DFT results

AlCuP4 [P41] by r2SCAN => B0 90 GPa